Computed values

[HSE] Sc6Ga2N (space group Fm-3m), (111) surface, 5.0 Å film (remark: doubtful: it includes the strain energy of another functional's geometry): surface energy σ = 1.34 J/m^2
[WC] orthorhombic Ag2S3(100) (space group Fdd2, #43), 12.0 Å film (remark: doubtful: it includes the strain energy of another functional's geometry): surface energy σ = 0.47 J/m^2
[DFT-LDA] L21 YCu2In(110), 9.2 Å film (remark: doubtful: it includes the strain energy of another functional's geometry): surface energy σ = 1.75 J/m^2
[HSE] tetragonal NiZnAs(001) (space group P4/nmm, #129), 22.1 Å film (remark: doubtful: it includes the strain energy of another functional's geometry): surface energy σ = 1.00 J/m^2
[GGA-PBEsol] Li2SiO3 (space group Cmc21), (110) surface, 9.3 Å film: surface energy σ = 0.97 J/m^2
[r²SCAN] cubic Sc2RuCo(110) (space group Fm-3m, #225), 8.8 Å film: surface energy σ = 2.14 J/m^2
[PET-OMat-S+D3(BJ) (machine-learned potential)] tetragonal In2SnSe(110) (space group I-42d, #122), 6.7 Å film: surface energy σ = 0.44 J/m^2
[r²SCAN] hexagonal SrAuP(11-20) (space group P63/mmc, #194), 8.6 Å film: surface energy σ = 0.85 J/m^2
[r2SCAN+rVV10] rock-salt lithium iodide(110), 8.4 Å film: surface energy σ = 0.29 J/m^2
[GGA-PBEsol] rhombohedral sodium hydrosulfide(11-20) (space group R3m, #160), 11.1 Å film: surface energy σ = 0.27 J/m^2
[r²SCAN] cubic ScNi2Sb(110) (space group Fm-3m, #225), 8.7 Å film (remark: doubtful: it includes the strain energy of another functional's geometry): surface energy σ = 1.09 J/m^2
[r²SCAN] monoclinic Ni5O8(100) (space group C2/m, #12), 9.0 Å film (remark: not the ground state): surface energy σ = 0.73 J/m^2
[HSE] orthorhombic barium magnesium fluoride(010) (space group Cmcm, #63), 21.6 Å film: surface energy σ = 0.28 J/m^2
[PET-MAD-S 1.6 (machine-learned potential)] rhombohedral MoPd3(11-20) (space group R-3m, #166), 11.0 Å film: surface energy σ = 1.99 J/m^2
[PET-OMAD-S (machine-learned potential)] vacancy-ordered double perovskite cesium hafnium bromide(111), 6.2 Å film: surface energy σ = 0.05 J/m^2
[GGA-PBEsol] orthorhombic TiNb2Ge6(001) (space group C222, #21), 13.5 Å film: surface energy σ = 2.08 J/m^2
[r²SCAN] trigonal Sr2CdO3(10-10) (space group P-3m1, #164), 15.4 Å film (remark: doubtful: the cells may differ in a second way, such as a distortion that only some of them made, so their differences needn't come from the stated change): surface energy σ = 1.37 J/m^2
[PET-MAD-S 1.6 (machine-learned potential)] monoclinic PtPdTe2Se2(010) (space group P21/c, #14), 6.5 Å film: surface energy σ = 0.31 J/m^2
[r²SCAN] hexagonal BaAu5(10-10) (space group P6/mmm, #191), 16.0 Å film: surface energy σ = 0.95 J/m^2
[HSE] CuAl2-type iron digermanide(100), 5.8 Å film (remark: doubtful: it includes the strain energy of another functional's geometry): surface energy σ = 1.07 J/m^2
[r²SCAN] monoclinic Cs2TaF2Br4(110) (space group C2/m, #12), 6.1 Å film: surface energy σ = 0.07 J/m^2
[SevenNet-l3i5 (machine-learned potential)] tetragonal Rb3O4F(100) (space group I4/mmm, #139), 10.1 Å film: surface energy σ = 0.28 J/m^2
[mBEEF] hexagonal ThCd2(10-11) (space group P6/mmm, #191), 15.9 Å film (remark: doubtful: it includes the strain energy of another functional's geometry): surface energy σ = 0.86 J/m^2
[GGA-PBEsol] rhombohedral BaPdGe2(10-10) (space group R-3m, #166), 12.4 Å film: surface energy σ = 0.94 J/m^2
[GGA-PBEsol] tetragonal Ti5NiGa4(110) (space group P4/mmm, #123), 3.9 Å film: surface energy σ = 1.73 J/m^2
[N12] tetragonal Mg2CdZn2S5(100) (space group I-4m2, #119), 7.8 Å film (remark: doubtful: it includes the strain energy of another functional's geometry): surface energy σ = 0.43 J/m^2
[EAM (force field)] rhombohedral Ag6Cu(11-20) (space group R-3m, #166), 7.1 Å film: surface energy σ = 1.02 J/m^2
[HSE] orthorhombic TiIrGe(001) (space group Pnma, #62), 3.7 Å film (remark: doubtful: it includes the strain energy of another functional's geometry): surface energy σ = 1.92 J/m^2
[PET-OMAD-S (machine-learned potential)] monoclinic Ru6Pt(100) (space group C2/m, #12), 8.8 Å film: surface energy σ = 2.80 J/m^2
[r²SCAN] hexagonal PdAu3Cu2In3(10-10) (space group P-62m, #189), 6.6 Å film: surface energy σ = 1.02 J/m^2
[r²SCAN] orthorhombic PtNiCu3(110) (space group Imm2, #44), 8.4 Å film: surface energy σ = 1.61 J/m^2
[r2SCAN+rVV10] tetragonal Mg2PdSn2(101) (space group I41/amd, #141), 9.1 Å film (remark: doubtful: it includes the strain energy of another functional's geometry): surface energy σ = 0.81 J/m^2